[r2SCAN+rVV10] EuIn2O4 in Fd-3m, no. 227: E_f = -2.3 eV/atom
[HSEsol] CaZn2As2 in P-3m1, no. 164: E_f = -0.8 eV/atom
[r2SCAN+rVV10] CsBi2BS5 in C2/m, no spin: E_f = -0.7 eV/atom
[DFT-r2SCAN] HgCmF5 in P6_3/mmc, no. 194: E_f = -3.1 eV/atom
[DFT-r2SCAN] ThNiBN in P4/nmm, no. 129: E_f = -1.1 eV/atom
[r2SCAN+rVV10] TmAgTe2 in Pmc2_1, no. 26: E_f = -0.9 eV/atom
[DFT-r2SCAN] GaAl3O6 in R-3: E_f = -3.0 eV/atom
[DFT-r2SCAN] LaNi2BP2 in I4/mmm, no. 139: E_f = -0.8 eV/atom
[r2SCAN+rVV10] LuSBr in P4/nmm, no. 129: E_f = -2.0 eV/atom
[DFT-PBE] LiCrC in F-43m: E_f = 0.2 eV/atom
[DFT-r2SCAN] LiMg in R-3m, no. 166: E_f = -0.1 eV/atom
[DFT-HSE06] Ba2AlUO6 in Fm-3m: E_f = -3.3 eV/atom